1. VSi2, (001) film, about 10 Å thick, with Nb for the outermost V: rVV10 work function Φ 3.90 eV
2. rock-salt VC (space group Fm-3m), (001) surface, 8.2 Å film: DFT-PBEsol work function Φ 4.27 eV; vs expt.: VC (Fm-3m): work function = 3.85 eV (298 K)